Calculated properties

At the RPBE ΔSCF on r2SCAN+rVV10 geometries level, a Br atom (in BrSi; bonded to Si) of reacted SiBr4 (split into BrSi (on Mo) and 3 × Br (on Mo)) on adsorbate-free Mo (110) facet (at a coverage of 0.89/nm²) (remark: its lab check passed, but had no case like this; other products may be lower; a charge-transfer final state, so the main line may lie higher) shows a binding energy of the Br 3d5/2 photoemission line (zero at the Fermi level, calibrated using one measured line) of 69.05 eV.
According to RPBE ΔSCF on r2SCAN+rVV10 geometries, a Br atom (bonded to Ir of the surface) of adsorbed atomic Br on (2×2) phase of fcc-site O on Ir(111) at 1/4 ML coverage (at a coverage of 0.98/nm²) has a binding energy of the Br 3d5/2 photoemission line (zero at the Fermi level, calibrated using one measured line) of 67.52 eV.
At the PBEsol ΔSCF on r2SCAN+rVV10 geometries level, a Br atom (bonded to Ga of the surface; accepting 3 H bonds from O) of reacted HBr (split into Br (on Ga) and H (on O)) on hydroxylated β-Ga2O3(010) (5.8 terminal OH/nm², 5.8 bridging OH/nm²) (at a coverage of 0.73/nm²) (remark: its lab check passed, but had no case like this; other products may be lower) shows a Br 3d5/2 BE (vs. E_vac of the adsorbate-free surface, one-point calibration to experiment) of 73.72 eV.